Computed values

[r2SCAN] La4N2S3 in C2/c, -3% uniaxial deformation along [010]: elastic strain energy = 7.471 meV atom⁻¹, uniaxial stress (+ tensile, − compressive) = -3.217 GPa